gaseous SiMe2(NiPr2), name: (diisopropylamido)dimethylsilicon / G0W0@ωB97X-D3(BJ)//ωB97X-D3(BJ) (remark: not checked against measurements) / binding energy of occupied level 1, counted from the highest, with levels of like energy grouped: 6.5 eV / binding energy of occupied level 2, counted from the highest, with levels of like energy grouped: 8.4 eV / binding energy of occupied level 3, counted from the highest, with levels of like energy grouped: 9.1 eV / binding energy of occupied level 4, counted from the highest, with levels of like energy grouped: 10.7 eV / binding energy of occupied level 5, counted from the highest, with levels of like energy grouped: 10.9 eV / binding energy of occupied level 6, counted from the highest, with levels of like energy grouped: 11.1 eV
gaseous AlMe2(NHMe), name: dimethyl(methylamido)aluminium / G0W0@ωB97X-D3(BJ)//ωB97X-D3(BJ) / binding energy of occupied level 1, counted from the highest, with levels of like energy grouped: 9.0 eV
gaseous HfCl4(PMe3), name: tetrachloro(trimethylphosphine)hafnium / G0W0@ωB97X-D3(BJ)//ωB97X-D3(BJ) (remark: not checked against measurements) / binding energy of occupied level 1, counted from the highest, with levels of like energy grouped: 9.8 eV / binding energy of occupied level 2, counted from the highest, with levels of like energy grouped: 11.1 eV / binding energy of occupied level 3, counted from the highest, with levels of like energy grouped: 11.6 eV / binding energy of occupied level 4, counted from the highest, with levels of like energy grouped: 12.2 eV / binding energy of occupied level 5, counted from the highest, with levels of like energy grouped: 12.6 eV / binding energy of occupied level 6, counted from the highest, with levels of like energy grouped: 12.8 eV
gaseous Ta(tBu)F4, name: (tert-butyl)tetrafluorotantalum / G0W0@ωB97X-D3(BJ)//ωB97X-D3(BJ) (remark: not checked against measurements) / binding energy of occupied level 1, counted from the highest, with levels of like energy grouped: 10.4 eV / binding energy of occupied level 2, counted from the highest, with levels of like energy grouped: 12.6 eV / binding energy of occupied level 3, counted from the highest, with levels of like energy grouped: 13.8 eV / binding energy of occupied level 4, counted from the highest, with levels of like energy grouped: 14.1 eV / binding energy of occupied level 5, counted from the highest, with levels of like energy grouped: 14.2 eV / binding energy of occupied level 6, counted from the highest, with levels of like energy grouped: 14.4 eV
gaseous WO(NH2), name: amidooxotungsten / G0W0@ωB97X-D3(BJ)//ωB97X-D3(BJ) (remark: not checked against measurements) / binding energy of occupied level 1, counted from the highest, with levels of like energy grouped: 8.2 eV / binding energy of occupied level 2, counted from the highest, with levels of like energy grouped: 8.3 eV / binding energy of occupied level 3, counted from the highest, with levels of like energy grouped: 8.9 eV / binding energy of occupied level 4, counted from the highest, with levels of like energy grouped: 10.7 eV / binding energy of occupied level 5, counted from the highest, with levels of like energy grouped: 11.0 eV / binding energy of occupied level 6, counted from the highest, with levels of like energy grouped: 11.7 eV
gaseous Ge(SiCl3)Cl3, name: trichloro(trichlorosilyl)germane / G0W0@ωB97X-D3(BJ)//ωB97X-D3(BJ) / binding energy of occupied level 1, counted from the highest, with levels of like energy grouped: 11.0 eV / binding energy of occupied level 2, counted from the highest, with levels of like energy grouped: 12.0 eV / binding energy of occupied level 3, counted from the highest, with levels of like energy grouped: 12.5 eV / binding energy of occupied level 4, counted from the highest, with levels of like energy grouped: 12.8 eV / binding energy of occupied level 5, counted from the highest, with levels of like energy grouped: 13.1 eV / binding energy of occupied level 6, counted from the highest, with levels of like energy grouped: 13.4 eV
gaseous Rh(C2H4), name: (ethylene)rhodium / G0W0@ωB97X-D3(BJ)//ωB97X-D3(BJ) (remark: not checked against measurements) / binding energy of occupied level 1, counted from the highest, with levels of like energy grouped: 7.0 eV / binding energy of occupied level 2, counted from the highest, with levels of like energy grouped: 7.1 eV / binding energy of occupied level 3, counted from the highest, with levels of like energy grouped: 7.4 eV / binding energy of occupied level 4, counted from the highest, with levels of like energy grouped: 7.8 eV / binding energy of occupied level 5, counted from the highest, with levels of like energy grouped: 8.2 eV / binding energy of occupied level 6, counted from the highest, with levels of like energy grouped: 8.3 eV
gaseous Nb(CF3)Cl4, name: tetrachloro(trifluoromethyl)niobium / G0W0@ωB97X-D3(BJ)//ωB97X-D3(BJ) (remark: not checked against measurements) / binding energy of occupied level 1, counted from the highest, with levels of like energy grouped: 11.1 eV / binding energy of occupied level 2, counted from the highest, with levels of like energy grouped: 11.9 eV / binding energy of occupied level 3, counted from the highest, with levels of like energy grouped: 12.2 eV / binding energy of occupied level 4, counted from the highest, with levels of like energy grouped: 12.5 eV / binding energy of occupied level 5, counted from the highest, with levels of like energy grouped: 12.9 eV / binding energy of occupied level 6, counted from the highest, with levels of like energy grouped: 13.0 eV